We ran RPBE on O diffusion along the coincidence interface of Ir(111) with β-Si3N4(0001) (matched at 25:3 surface cells, rotated by 30°, Si3N4 strained by 3.2% and 3.2%) (remark: the same calculation in r2SCAN missed its lab check; an idealized interface; metastable, as the host can rebuild around the defect; some host atoms leave their sites in the lowest form) and found that its interstitial O Em ∥ [-101] is 2.30 eV and its interstitial O Em ∥ [1-21] is 2.30 eV. We ran r²SCAN on a pair of hydrogen and nitrogen interstitials in Ru (No. 194) (96-site supercell, 2.75 Å apart, sharing 2 host neighbours, H beside 6 Ru, N beside 6 Ru) and found that its change in relaxation volume upon pair formation is -0.1 Å³, its maximum host-atom displacement is 0.12 Å, its QTAIM atomic charge q(H) is -0.20 e, its d_min(H-Ru) is 1.91 Å, its QTAIM atomic charge q(N) is -1.09 e and its d_min(N-Ru) is 2.00 Å. We ran RPBE on r²SCAN geometries on Mg on Ti's site in RuTi (Pm-3m) (rich limits set by the pure elements or spontaneous vacancies, ignoring other compounds) (remark: not checked against measurements; may not be converged with the cell's size) and found that its solution energy of Mg under Ru-rich conditions, relative to bulk Mg is -0.55 eV and its solution energy of Mg under Ti-rich conditions, relative to bulk Mg is 0.93 eV. We ran r²SCAN on HSE06 geometries on the Fe_Hf defect in HfZrO4 (No. 7) (polar orthorhombic phase, Hf and Zr in alternate (001) planes, charge +1, spin 5/2, about C1 symmetry, nucleus: O with 1 Fe at 2.16 Å, 1 Hf at 2.29 Å and 1 Zr at 2.33 Å, 2.16 Å from the atom with the most spin) (remark: a lower, rearranged state exists) and found that its ¹⁷O NQCC is -12.4 MHz and its spin density integrated over the atom's Voronoi cell is 0.879 electrons. We ran HSE06 on r²SCAN+rVV10 geometries on zinc blende AlN co-doped with 16.7% Mg and 16.7% Sn on the cation sites (stress-free, one quasi-random Al32Mg8Sn8N48 cell) (remark: not checked against measurements) and found that its E_VBM − E_VBM(wurtzite), aligned at the anions is -0.29 eV and its conduction-band offset relative to the wurtzite phase, aligned at the anions is 0.02 eV. When an extra Rh atom in amorphous Al2SiO5 (charge 0, mean over cells' lowest sites) is calculated with HSE06 on r²SCAN geometries (remark: not checked against measurements; a learned potential made the glass), the solution energy relative to an isolated Rh atom is -1.83 eV. We ran GGA-PBEsol on a single Ag adatom on Rh(100) (remark: the same calculation in r2SCAN+rVV10 missed its lab check on barriers) and found that its lowest hopping diffusion barrier is 0.506 eV. When a Ga atom (bonded to 4 O; 3.83 Å from the defect) at an O vacancy holding one H (charge -1; as H on metal; the missing O was bonded to 2 In, 1 Ga and 1 Zn; nearest metals In at 1.7 Å, Zn at 2.2 Å, Ga at 2.3 Å, In at 3.1 Å and Ga at 3.4 Å) in amorphous In-Ga-Zn-O (In:Ga:Zn = 2:3:1) is calculated with r²SCAN (remark: not checked against measurements; a learned potential made the glass; it may ionize in a larger cell; metals trap two of the electrons, and in HSE06 such forms are almost never as stable as charge +1; without the cell's charged background, about 0.2 eV higher per unit of positive charge; with the core hole its sign may differ), the initial-state contribution to the Ga 1s binding energy shift from the average over Ga atoms in the defect-free film is -0.01 eV and the initial-state Ga 1s core-level shift (CLS) from the same atom's binding energy in the pristine structure is 0.19 eV. We ran LAK on r²SCAN geometries on an O atom (bonded to 1 Ga and 2 Zn; 3.90 Å from the defect) at interstitial H (charge -1; as H on metal; nearest metals Ga at 1.6 Å, Zn at 2.1 Å, Ga at 2.9 Å, Zn at 3.0 Å and Zn at 3.3 Å) in amorphous gallium-zinc oxide (1:1 Ga:Zn) (remark: such values missed their lab check; a learned potential made the glass; usually not the lowest form at this charge) and found that its ¹⁷O quadrupole coupling constant (C_Q) is -3.84 MHz. When B on Si's site next to C on Si's site in 3C-SiC (F-43m) (3C polytype, charge 0, Cs symmetry) is calculated with RPBE at r²SCAN's lattice, the d_min(C–C) at the defect is 1.583 Å and the mean B–C distance (defect B to 3 C neighbours) is 1.651 Å. We ran r²SCAN on an O atom (bonded to 3 Ga and 1 Zn; 3.02 Å from the defect) at interstitial H (charge -1; as a hydroxyl; nearest metals Ga at 2.4 Å, Zn at 2.5 Å, Zn at 2.5 Å, Ga at 2.6 Å and Ga at 2.7 Å) in amorphous gallium-zinc oxide (5:1 Ga:Zn) (remark: not checked against measurements; a learned potential made the glass; metals trap two of the electrons; includes a lasting rearrangement of the glass; without the cell's charged background, about 0.2 eV higher per unit of positive charge; with the core hole its sign may differ) and found that its initial-state contribution to the O 1s binding energy shift from the average over O atoms in the defect-free film is 0.17 eV and its initial-state O 1s core-level shift (CLS) from the same atom's binding energy in the pristine structure is 0.12 eV. We ran PBE0-D3(BJ)/SMD//B3LYP-D4 on HF-induced splitting of Si(OH)3-OSi(OH)3 (SiO2 model cluster) at its Si–O bond under aqueous conditions (6 further explicit waters, etchant at 1 mol/L, associative path) (remark: this method missed its lab check; the change with temperature is unreliable) and found that its log10 of the per-bond transition state theory rate in s⁻¹ at 80 °C in 1 M etchant is 4.5. We ran HSE on interstitial Ta in alpha-Al2O3 (R-3c) (charge +2, spin 1/2, about Ci symmetry, nucleus: O with 4 Al at 1.88 to 2.20 Å and 1 Ta at 2.11 Å, 2.11 Å from the atom with the most spin, mean of 2 alike) (remark: this charge is never the stable one; the sign means little, as η is near 1) and found that its ¹⁷O NQCC is -1.15 MHz and its asymmetry parameter η is 0.99. We ran LDA on the polar Pca2₁ phase of ZrO2 with 6.25 cat.% In and compensating vacancies on 1.56% of O sites ((111) film at +2% biaxial strain, one quasi-random Zr30In2O63 cell, uniform polarization reversal with the polar and spacer layers swapping roles) (remark: not checked against measurements) and found that its polarisation switching barrier is 24.4 meV per formula unit, its end-point energy difference of the switching path (final minus initial) at fixed dopant arrangement is 8.2 meV per formula unit and its Ps = ΔP/2 along the c axis is 47.2 μC cm⁻². We ran r²SCAN ΔSCF on HSE06 geometries on a Zr atom (bonded to 6 O at 2.02 to 2.27 Å; 4.2 Å from the defect's centre; 4.9 Å into the amorphous ZrO2 from the interface) at interstitial H (charge +1; 2.4 Å into the amorphous ZrO2 from the interface) in a stack of a-ZrO2 on a-Al2O3 (remark: atoms' shifts narrowly missed their lab check; one small model of the interface) and found that its Zr 3d chemical shift relative to the same atom in the absence of the defect is 0.13 eV. When the Ga_Rh defect in RhSi (No. 62) is calculated with optB86b-vdW on r²SCAN geometries (remark: not checked against measurements), the dissolution energy of Ga with elemental bulk Ga and Rh as reference states is 2.24 eV. We ran rev-vdW-DF2//r²SCAN+rVV10 on Br-covered GaAs(110) at a coverage of 1.5 Br atoms/nm², starting from the clean surface (1.35 nm² cell) (remark: r2SCAN+rVV10 missed its lab check on level shifts) and found that its vacuum potential energy step change from the unmodified surface, relative to the deep-slab potential is 0.38 eV. When Mg_B–N_B in h-BN (No. 194) (at the measured lattice, charge +2, spin 1/2, about C1 symmetry, nucleus: Mg with 4 N at 1.94 to 2.11 Å, part of the defect, 1.97 Å from the atom with the most spin) is calculated with DD-PBE0 on HSE06 geometries (remark: the isotropic part lacks core polarization), the ²⁵Mg isotropic hyperfine coupling constant is 7.55 MHz and the axial component b of the ²⁵Mg hyperfine tensor (A∥ = A_iso + 2b) is -0.65 MHz. We ran HSE on an O vacancy near the interface of HfO2 on SiO2 on Si(001) (0.1 Å into the amorphous SiO2 from interface 3, the second interface of SiO2 with HfO2, at a site bonded to 3 Hf) (remark: one site in one model) and found that its spin-only total magnetic moment of the supercell, charge state +1 is 1 μ_B, its shortest distance between Hf atoms on opposite sides of the vacancy, charge state +1 is 3.21 Å and its largest Hirshfeld atomic magnetic moment, on Hf, in charge state +1 is 0.51 μ_B. When a Zn atom (bonded to 4 O; 2.57 Å from the defect) at interstitial H (charge -1; as a hydroxyl; nearest metals Zn at 2.6 Å, Zn at 2.7 Å, In at 3.0 Å, Ga at 3.5 Å and In at 3.8 Å) in low-density a-InGaZnO4 model with ρ = 4.75 g·cm⁻³ is calculated with LAK on r²SCAN geometries (remark: such values missed their lab check; a learned potential made the glass; the structure isn't a minimum in HSE06; metals trap two of the electrons, and in HSE06 such forms are almost never as stable as charge +1; includes a lasting rearrangement of the glass; the sign means little, as η is near 1), the zinc-67 quadrupolar coupling C_Q is 21.5 MHz. When an O atom (bonded to 1 In, 1 Ga and 2 Zn; 2.51 Å from the defect) at an O vacancy (charge +2; the missing O was bonded to 2 Ga and 1 Zn; nearest metals Ga at 1.9 Å, Zn at 2.1 Å, Ga at 2.6 Å, Ga at 3.2 Å and Zn at 3.3 Å) in amorphous In-Ga-Zn-O (In:Ga:Zn = 1:3:2) is calculated with r²SCAN (remark: such values missed their lab check; a learned potential made the glass), the ¹⁷O quadrupole coupling constant (C_Q) is -2.21 MHz and the electric field gradient asymmetry parameter is 0.41. When an O-containing As vacancy near the interface of Al2O3 on an Ga-terminated GaAs(001) surface (1.7 Å into the GaAs from interface 1, the upper cation-terminated (001) face of GaAs against Al2O3) is calculated with r²SCAN (remark: one site in one model; the defect moves or rebonds away from this site; includes a wider rearrangement of the stack; a lower state of another sort isn't counted; not checked against measurements), the passivation reaction energy relative to O2 molecules, with the Fermi level at GaAs midgap (negative if exothermic) is -3.19 eV and the passivation reaction energy (negative if exothermic) from H2O, releasing H2 (Fermi level at mid-gap of GaAs) is -0.71 eV. We ran GGA-PBEsol on a (110)-oriented rock-salt MgO/ZnO superlattice (2 and 1 cation planes in turn, stress-free, space group Immm, pseudocubic axes a ≤ b) (remark: the same calculation in r2SCAN+rVV10 missed its lab check) and found that its wavenumber of the soft transverse optical phonon polarised along a is 156 cm⁻¹, its b-axis soft-mode frequency is 156 cm⁻¹, its soft-mode frequency (E ∥ c) is 224 cm⁻¹, its soft-mode fraction of the ionic dielectric constant along a is 0.17, its relative weight of the soft mode in the phonon part of the permittivity (E ∥ b) is 0.17 and its ratio of the soft-mode dielectric strength to the ionic permittivity along c is 0.25. When the etch step (*GeH)(*Si)2Si(OH) + HF(g) + H2O(g) → (*GeH)(*Si)SiF(OH) + *SiH + H2O(g) (HF breaking the Si-Si back bond, with H2O as the proton's relay) on Si0.5Ge0.5(100) surface with OH on the Si atom and H on the Ge atom of every dimer, on alternating sides of the dimer row (at the Si that starts bonded to O at 1.66, Si at 2.35, Si at 2.36 and Ge at 2.47 Å, whose 2.35 Å bond breaks, 1.22 nm² cell) is calculated with HSE06-D3(BJ)//r²SCAN+rVV10 with a ωB97M-V cluster correction (remark: r2SCAN+rVV10 missed its lab check on barriers; one random arrangement of the alloy; other bonds change too), the ΔE‡ relative to the adsorbed reactants is 1.75 eV, the energy of the transition state with respect to the infinitely separated reactants is 0.55 eV, the backward activation energy Ea,b (adsorbed products as reference) is 1.86 eV and the overall activation energy (maximum energy rise from any state to any later state, desorption included) is 1.75 eV. When Ti on Hf's site next to Zr on Hf's site in monoclinic HfO2 (P21/c) (charge -2, spin 1, about C1 symmetry, nucleus: O with 3 Hf at 2.09 to 2.21 Å and 1 Ti at 2.26 Å, 2.26 Å from the atom with the most spin) is calculated with DD-PBE0 on HSE06 geometries, the Fermi contact hyperfine coupling a_iso of ¹⁷O is 1.22 MHz, the A_dip(¹⁷O) (A∥ = A_iso + 2A_dip) is -1.27 MHz, the ¹⁷O NQCC is 0.38 MHz and the spin density integrated over the atom's Voronoi cell is 0.039 electrons. When the Ti_Mg defect in MgZn3Se4 (No. 215) (an ordered alloy) is calculated with HSE (remark: this method missed its lab check on levels), the emission FWHM at 300 K for hole capture in charge state 0 is 0.31 eV. We ran r²SCAN+rVV10 on a ferroelectric orthorhombic (Pca2_1) ZrO2 (001) film sandwiched between short-circuited VO2-terminated SrVO3(001) electrodes (8 cation planes thick, cubic perovskite SrVO3 strained to fit the film, abrupt single-domain model, polarization counted from cubic fluorite) (remark: not checked against measurements; the electrode is strained by up to 6.3%; an electrode reconstructed; sensitive to spin) and found that its normal component of the electric field within the film (negative if directed against the polarisation) is 7.8 MV/cm. We ran r²SCAN with semicore states on a Zn atom (bonded to 4 O at 2.03 to 2.14 Å) in amorphous In-Ga-Zn-O (In:Ga:Zn = 2:1:3) (defect-free, quenched sample 4) (remark: such values missed their lab check; a learned potential made the glass) and found that its zinc-67 quadrupolar coupling C_Q is 24.6 MHz. When an As vacancy plus S close to the interface between Al2O3 and the cation-terminated (001) face of In0.5Ga0.5As (2.0 Å into the In0.5Ga0.5As from interface 1, the upper cation-terminated (001) face of In0.5Ga0.5As against Al2O3) is calculated with HSE (remark: one site in one model; this method missed its lab check), the isotropic hyperfine coupling constant A_iso of the 115In nucleus with the most spin density, charge state 0 is 7450.8 MHz. We ran r²SCAN+rVV10 on the polar Pca2₁ phase of Hf0.75Zr0.25O2 with 12.5 cat.% Sc and compensating vacancies on 3.12% of O sites (stress-free, one quasi-random Hf21Zr7Sc4O62 cell) (remark: not checked against measurements) and found that its ε∞ (mean) is 4.73. We ran B2GP-PLYP-D3(BJ)//ωB97X-D3(BJ) on the gas-phase ion-pair formation e⁻ + AlMe2(iPr-amd) → AlMe2⁺ + iPr-amd⁻ + e⁻ (iPr-amd: N,N'-diisopropylacetamidinato) (remark: not checked against measurements) and found that its thermochemical threshold Eth(0 K) is 9.47 eV. We ran ωB97M-V/C-PCM//B3LYP-D4 on the oxidation of the Ge–Ge bond in the germanium cluster model GeH2(GeH3)–GeH3 by HO2⁻ in aqueous solution (4 further explicit waters, etchant at 1 mol/L, one-step oxidation) (remark: this method missed its lab check; probably too high, as this functional overestimates saddles with a long O-O bond; ωB97M-V's barriers for Ge and SiGe are far above those from measured etch rates) and found that its overall free-energy barrier ΔG‡ (25 °C, largest climb from the reactants or any earlier minimum) is 113.7 kJ/mol and its log10 of the per-bond transition state theory rate in s⁻¹ at 25 °C in 1 M etchant is -7.1.